{"compound": "V₂Sc₂O₇", "space_group": "C2/m", "system": "spin-polarized, FM", "method": "SOGGA", "largest spin moment on one atom [μB]": 0.959}
{"compound": "ordered CdS₀.₂Se₀.₂Te₀.₆", "space_group": "Cm", "system": "biaxially strained by +1.5% in the (001) plane", "method": "DFT (r2SCAN)", "energy relative to the unstrained cell [meV/atom]": 1.774, "mean in-plane stress, positive in tension [GPa]": 0.661}
{"compound": "ordered Hg₀.₄Zn₀.₆S₀.₂Se₀.₈", "space_group": "R3m", "method": "PET-MAD-S 1.6 (machine-learned potential)", "elastic constant C44 [GPa]": 18.27, "Poisson's ratio (Hill average)": 0.331, "longitudinal speed of sound in a polycrystal [km/s]": 3.635, "transverse speed of sound in a polycrystal [km/s]": 1.828, "elastic Debye temperature [K]": 209.6}
{"compound": "RhAuGeS₄", "space_group": "Imma", "system": "biaxially strained by -2.25% in the (100) plane", "method": "hybrid DFT (HSE06)", "calculated smallest direct gap [eV]": 1.479, "mean in-plane stress, positive in tension [GPa]": -4.460}